Simulation summary

Compound, Symmetry, System, Method, Result
In2PbF4, I4/mmm, "sheet, 2 layers", LDA, conduction band minimum below the vacuum level 3.79 eV
Ga2 La5 Ru3, I2_13, "substitutional Sn impurity at the Ga site, 1 in 8", PBEsol, substitution energy E_sub -0.18 eV
xifengite (Fe5Si3), -, "substitutional Al impurity at the Fe site (15-fold site), 1 in 20", r²SCAN, "a 6.712 Å; unit-cell parameter c 4.650 Å; ⟨dNN⟩ (dopant site, 15-fold coordination) 2.734 Å; change in average atomic volume 0.151 %"
Ti2Ta5Nb, I4/mmm, -, HSE12s, D(E) averaged from about 0.4 eV below to about 0.4 eV above EF 1.269 states/eV per atom